Computed values

We ran r²SCAN on CaLaPd8B2 (P6/mmm) and found that its nearest neighbours (Pd–B) is 2.18 Å, its nearest neighbours (Pd–Pd) is 2.74 Å, its nearest neighbours (La–Pd) is 3.12 Å and its nearest neighbours (Ca–Pd) is 3.16 Å.
When Mg8Ni2Pt (C2/m) is calculated with r²SCAN, the permittivity at 633 nm (ε1) is -10 and the permittivity at 633 nm (ε2) is 21.
We ran r²SCAN on TiTa5Nb6 (Immm) and found that its nearest neighbours (Ta–Nb) is 2.84 Å and its nearest neighbours (Ti–Nb) is 2.87 Å.
We ran r²SCAN on SrCa2Mg9 (R-3m) and found that its mean Bader basin volume (Sr) is 24.0 Å³, its mean Bader basin volume (Ca) is 18.3 Å³ and its mean Bader basin volume (Mg) is 30.4 Å³.
We ran r2SCAN+rVV10 on Cm(H2PO2)3·H2O (P-1) and found that its other spins edge below the valence band top is 0.73 eV and its other spins edge above the conduction band bottom is 0.34 eV.
We ran r2SCAN+U on CaNiTi2O6 (C2/c) and found that its elastic constant (C44) is 42.7 GPa, its elastic constant (C55) is 58.4 GPa, its elastic constant (C66) is 45.9 GPa, its elastic constant (C15) is 22.6 GPa, its elastic constant (C25) is 1.3 GPa and its elastic constant (C35) is -3.5 GPa.
We ran r²SCAN on Nb2RuPtSn2 (I-42d) and found that its electrons per atom (filled shells, Sn 5s) is 1.3, its band centre from the valence band top (filled shells, Sn 5s) is -7.69 eV, its electrons per atom (filled shells, Sn 5p) is 2.9 and its band centre from the valence band top (filled shells, Sn 5p) is -2.72 eV.
When ZrNiGeAs (P4/nmm) is calculated with r²SCAN, the site moments (Ni) is 0.31 μB.
We ran r²SCAN on BaCuZn (P-6m2) and found that its colour CIELAB (L*) is 84, its colour CIELAB (a*) is -1, its colour CIELAB (b*) is 9 and its colour CIELAB (C*) is 9.
We ran r²SCAN on VCo2Pt6 (Fmmm) and found that its quadrupole coupling size (Co) is 45.2 MHz and its highest NQR line (Co) is 9.69 MHz.
We ran r²SCAN on FeCo4 (R-3m) and found that its mean Bader charge (Fe) is 0.26 e and its mean Bader charge (Co) is -0.07 e.
When YNpGe2O8 (I-4m2) is calculated with r²SCAN, the effective density of valence states at 300 K is 6.6e+20 per cm³, the distance to the next valence band of its spin is 0.00 eV and the distance to the valence top of the other spin is 0.73 eV.
When RbZnIn2Br5 (I4/mcm) is calculated with HSE06, the calculated band gap is 2.72 eV.
When LaAu4GaAl8 (I4/mmm) is calculated with r²SCAN, the nearest neighbours (Au–Ga) is 2.55 Å, the nearest neighbours (Au–Al) is 2.58 Å and the nearest neighbours (La–Ga) is 3.28 Å.
When LiMnTiO4 (C2/c) is calculated with r2SCAN+U, the electron effective mass is 2.40 m_e.
We ran r2SCAN+U on Na3MnF7 (Cm) and found that its effective density of valence states at 300 K is 3.8e+21 per cm³, its distance to the next valence band of its spin is 0.32 eV and its distance to the valence top of the other spin is 0.01 eV.